Calculated properties

Crystal	Case	Functional	Remark	Reciprocal of the direction-averaged inverse hole effective mass [m₀]
SnPbO2	2D sheet, +1% uniaxial strain in its plane, at right angles to a shortest lattice vector	PBE	doubtful	3.972